Simulation summary

InGaZnO4 in the amorphous state, O atom (bonded to 1 In and 2 Ga; 3.23 Å from the defect) at an O vacancy holding one H (charge +1; as H on metal; the missing O was bonded to 2 In and 1 Zn; nearest metals In at 2.0 Å, In at 2.2 Å, Zn at 2.6 Å, Ga at 3.4 Å and Ga at 3.6 Å) by r2SCAN (remark: not checked against measurements; a learned potential made the glass; includes a lasting rearrangement of the glass; without the cell's charged background, about 0.2 eV higher per unit of positive charge; with the core hole its sign may differ) → O 1s XPS binding energy shift (initial-state approximation) referenced to the mean of all O sites in the defect-free film 0.00 eV, initial-state oxygen 1s core-electron binding energy minus that of the same atom without the defect -0.13 eV
SiO2 in the amorphous state, reaction Si-O + H2 → Si-H + H-O of one molecule with one Si-O bond, one bond chosen for product stability, 1.64 Å long, coordination 4 O at the attacked Si and 2 Si at the leaving O, angle at that O 157° by r²SCAN+rVV10 (remark: not checked against measurements; a learned potential made the glass) → energy of the pre-reaction complex relative to the gas-phase molecule and the bare glass 0.10 eV
reaction Ni(CH3CH(CH3)NC(CH2)NCH(CH3)CH3)(iPr-amd)* → Ni(iPr-amd)* + CH3CH(CH3)NC(CH2)NCH(CH3)CH3* on Si-terminated NiSi2(111), iPr-amd: N,N'-diisopropylacetamidinate by harmonic transition-state theory on r²SCAN+rVV10//rev-vdW-DF2 (remark: the same calculation in rev-vdW-DF2 missed its lab check on barriers; close to its periodic image, so may depend on the cell's size) → log10 k_fwd (s⁻¹) at 200 °C 11.0, log10 k_fwd (s⁻¹) at 300 °C 11.3, log10 k_fwd (s⁻¹) at 400 °C 11.5, 300 °C reverse rate constant per site at unit coverages, log10(k/s⁻¹) -3.6
bare Si(100) p(2×2) surface with tilted dimers, N atom (bonded to 2 C, and to Si of the surface) of intact adsorbed pyridine, adsorbed at an areal density of 0.85/nm² by r²SCAN on r²SCAN+rVV10 geometries → atoms-in-molecules (AIM) charge on N in the ground state -1.55 e
TiN(111), with a full layer of O in the places of the next N, and H on one O in three, N atom (in C4H12N, which has no bond to the surface; bonded to 3 H and C; donating 2 H bonds to O) of reacted BuNH2 (turned into C4H12N (with H from the slab, with no bond to the surface)), coverage 1.08 per nm² by r²SCAN on r²SCAN+rVV10 geometries (remark: an idealized termination; other products may be lower) → atoms-in-molecules (AIM) charge on N in the ground state -1.27 e
loss of one F atom from adsorbed AlH2F to the Mo(110) surface, leaving AlH2* and F* by RPBE//rev-vdW-DF2 (remark: this method puts whole depositions too far uphill) → reaction energy for separately adsorbed reactants and products 0.97 eV
non-crystalline HfO2 with 6.7 surface OH groups per square nanometer, bis(cyclopentadienyl)dimethylhafnium adsorbed on a full inhibitor layer of bis(dimethylamino)dimethylsilane (bound by SiMe2(NMe2)2 + H* → SiC4H12N* + C2H7N; 1.7 per nm²), less one molecule per cell,, supercell area of 1.19 nm² by transition-state theory on ωB97M-V//r²SCAN+rVV10 (remark: not checked against measurements; one patch of a glass that a learned potential made; with estimated vibrations) → kB T² d ln k_des/dT for molecular desorption at 250 °C 1.19 eV, 150 °C rate constant for desorption as the intact molecule, as log10(k/s⁻¹) 3.6, 250 °C rate constant for desorption as the intact molecule, as log10(k/s⁻¹) 6.3, 350 °C rate constant for desorption as the intact molecule, as log10(k/s⁻¹) 8.2
4H-SiC (space group P63mc), Cr on C's site, 4H polytype, quasi-cubic (k) C site, charge +1, 3 unpaired electrons, Cr relaxed off the site, like an interstitial beside a vacancy, no free-carrier scattering, 1e20 defects/cm³, averaged over directions by HSE06 (partly with r²SCAN force constants) + T-matrix and Boltzmann transport (remark: the same calculation in r2SCAN missed its lab check on dopants that give free carriers; the defect's scattering is probably a little low; leaves out scattering by the defect's spin or reorientation; from a small supercell, whose images affect the defect strongly) → κL (300 K, boundary MFP 20 nm) 21.8 W m⁻¹ K⁻¹, κL (300 K, boundary MFP 100 nm) 40.7 W m⁻¹ K⁻¹, κL (300 K, boundary MFP 1000 nm) 67.5 W m⁻¹ K⁻¹
non-crystalline In–Ga–Zn oxide with [In]:[Ga]:[Zn] = 5:1:3, O atom (neighbours In at 2.12 Å (which has 5 O), In at 2.13 Å (5 O), In at 2.28 Å (5 O), In at 2.45 Å (5 O); 2.85 Å from the defect) at an O vacancy (charge +1; the missing O was bonded to 2 In, 1 Ga and 1 Zn; nearest metals In at 2.1 Å, Zn at 2.3 Å, In at 2.6 Å, In at 3.2 Å and Ga at 3.2 Å) by HSE06 on r²SCAN geometries (remark: a learned potential made the glass; it may ionize in a larger cell; this form is never the stable one in HSE06) → s-projected atomic spin population (PAW sphere) 0.007 electrons, p spin population ρp inside the atom's PAW sphere 0.030 electrons
reaction Ru(EtCp)(dmpd)* + O* → Ru(dmpd)* + cyclo[C(CH2CH3)(O)CHCHCHCH]* on Ru(0001), dmpd: 2,4-dimethylpentadienyl by harmonic transition-state theory on RPBE//rev-vdW-DF2 (remark: an adsorbed state has a lower form, perhaps behind a barrier; a lower path, on which other bonds change too, may exist; a lower minimum lies just before the saddle; only an estimate, as no saddle converged) → log10 of the forward reaction rate per site in s⁻¹ at unit coverages and 200 °C -15.2, log10 of the forward reaction rate per site in s⁻¹ at unit coverages and 300 °C -10.0, log10 of the forward reaction rate per site in s⁻¹ at unit coverages and 400 °C -6.4
a-Si3N4 with 4.3 NH2/nm² and 4.3 NH/nm², reaction [C5H7O2]* + Mo(cht)(CO)3 → [C5H7O2]Mo(cht)(CO)2* + CO (Mo(cht)(CO)3 = tricarbonyl(cycloheptatriene)molybdenum) at a full inhibitor layer of acetylacetone (enol) (bound by Hacac + NH2* → C5H7O2* + NH3; 3.4 per nm²), supercell area of 1.16 nm² by r²SCAN+rVV10 (remark: an unconfirmed saddle; one patch of a glass that a learned potential made; the slab has a lower form) → Bader partial charge on the reacting O atom in the transition-state structure -1.21 e, Bader partial charge on the reacting Mo atom in the transition-state structure 1.48 e, Bader partial charge on the reacting C atom in the transition-state structure 1.00 e
Ti + Mn system (two neutral atoms in free space), pair potential normalized to the Coulomb repulsion of the bare nuclei, lowest electronic state obtained by scalar-relativistic r²SCAN (remark: not checked against measurements) → screening function φ(0.2 Å) 0.260, screening function φ(0.25 Å) 0.201, screening function φ(0.3 Å) 0.154, screening function φ(0.35 Å) 0.120, screening function φ(0.4 Å) 0.0962, screening function φ(0.45 Å) 0.0787
Al (space group Fm-3m), brittle cleavage along a (111) sheet of Ta solutes occupying Al lattice sites, Ta areal density 3.63 nm⁻², i.e. 1 per 4 in-plane primitive cells, uncharged cell, interlayer spacing 2.30 Å at the cut by PBEsol on rescaled r²SCAN geometries (remark: the same calculation in r2SCAN missed its lab check) → relaxed ΔW_sep per Ta atom (bulk-to-surface E_seg, negative if embrittling) 0.53 eV, change in relaxed work of separation ΔW_sep/W_sep,0 relative to the pure crystal 15.5 %